First-principles data

Cs8(N3)7(OH) [Pmm2, no. 25]
functional: r²SCAN
heat of formation: -0.29 eV/atom

Ti4Pt2C3 [P-3m1, no. 164]
functional: r²SCAN
heat of formation: -0.91 eV/atom

KAl2PSe2 [P-4m2]
functional: r²SCAN
heat of formation: -1.10 eV/atom

La2O(O2)2 [C2/c, no. 15]
functional: r²SCAN
heat of formation: -2.59 eV/atom

Y6O6(CN2)2Te [P-3m1, no. 164]
functional: r²SCAN
heat of formation: -2.59 eV/atom

VMoReN3 [R-3m, no. 166]
functional: r²SCAN
heat of formation: -0.65 eV/atom

calcium sulfite [P-3, no. 147]
functional: r²SCAN
heat of formation: -2.35 eV/atom
lab value: CaSO3 (phase not stated): formation enthalpy = -1156 kJ/mol (298 K)

K13Sc24S40 [R-3m, no. 166]
functional: r2SCAN+rVV10
heat of formation: -2.08 eV/atom

TaNi5PoSe [Cmmm]
functional: r2SCAN+rVV10
heat of formation: -0.26 eV/atom

BaAl4 [I4/mmm, no. 139]
functional: PBEsol
heat of formation: -0.25 eV/atom
lab value: formation enthalpy = -28 kcal/mol (298 K)

Mn6TiO8 [Fm-3m, no. 225]
functional: HSE06
heat of formation: -2.15 eV/atom

Sr5Cu2O8 [I4/mmm]
functional: r2SCAN+U
heat of formation: -2.30 eV/atom